PBE predicts that T2-MgAl2C2 (+2.4% (0001) biaxial strain, out-of-plane dimension fixed) has a computed direct band gap of 2.803 eV.

PBEsol gives Ta5NbN6 (space group P-6) (-1.2% uniaxial strain along [11-20]) a cell length a of 5.188 Å, a c lattice constant of 5.805 Å, a ρ of 13.39 g/cm^3, an average nearest-neighbor distance of 2.069 Å, a shortest center-to-vertex distance in the N coordination polyhedron of 2.025 Å and a longest center-to-vertex distance in the N coordination polyhedron of 2.164 Å.

SCAN gives YAl3O6 (space group R3) a cell volume per atom of 9.5 Å³ per atom.

PBEsol predicts that γ-LiAlO2 ((001) in-plane biaxial strain of -1.6%) has a lowest optical phonon frequency at Γ (imaginary shown as negative) of 123.9 cm^-1, a direction-averaged optical dielectric constant of 2.792, a direction-averaged n(0) of 1.671 and a birefringence (n_e − n_o) of -0.019. Measurements on unstrained LiAlO2 (γ, P41212) find a refractive index of 1.6197 (single crystal, at 633 nm, in the basal plane).

HSE06@PBE predicts that Li2TeO3 (space group C2/c) (-3.6% (001) biaxial strain, out-of-plane dimension fixed) has a computed direct band gap of 4.519 eV.

r2SCAN predicts that TaVSe5 (space group I4mm) (at 2 GPa) has a DOS within ~0.2 eV of E_F of 0.591 states/eV per atom.

PET-OMat-S+D3(BJ) (machine-learned potential) predicts that Ga4Se3S (space group P3m1) has an arithmetic mean of the Voigt and Reuss shear moduli of 18.85 GPa, an E_Hill of 47.28 GPa, a second-order elastic constant C11 of 95.20 GPa, a second-order elastic constant C12 of 27.03 GPa, a second-order elastic constant C13 of 8.95 GPa and a second-order elastic constant C33 of 40.22 GPa.

r2SCAN predicts that ZrWC (space group P3m1) ((11-20) in-plane biaxial strain of -2.25%) has a DOS within ~0.2 eV of E_F of 0.361 states/eV per atom, a mean Fermi velocity ⟨v_F⟩ of 2.446 10⁵ m/s, a strain energy per atom of 22.05 meV/atom and a direction-averaged in-plane stress σ_ip (positive for tension) of -10.97 GPa.